PBEsol predicts that LuZrCo4 (F-43m) has a cell volume per atom of 13.4 A^3/atom.

r2SCANh gives LaWN3 (R3c) a cell volume per atom of 12.9 A^3/atom.

r2SCAN predicts that Cd3Te2S (P31m) has a cell volume per atom of 31.6 A^3/atom.

HSE06 predicts that AuAlTe2 (Pna2_1) has a cell volume per atom of 30.0 A^3/atom.

r2SCAN+rVV10 predicts that KIn4(PF6)4I (I4) has a cell volume per atom of 15.9 A^3/atom.

r2SCAN predicts that Mo2Tc (I4/mmm) has a cell volume per atom of 15.2 A^3/atom.

optB86b-vdW predicts that InSbS3 (P2_1/m) has a cell volume per atom of 25.9 A^3/atom.

r2SCAN predicts that Ba3Ni2Ge2H3F (Imm2) has a cell volume per atom of 20.2 A^3/atom.